DFT results

* Mg$_3$TeO$_6$ in R3, rhombohedral: G0W0 with the Bethe-Salpeter equation (from r2SCAN) (remark: estimated for the indirect exciton, with the direct one at 5.51 eV) calculated E$_g$^opt (G0W0+BSE) 5.37 eV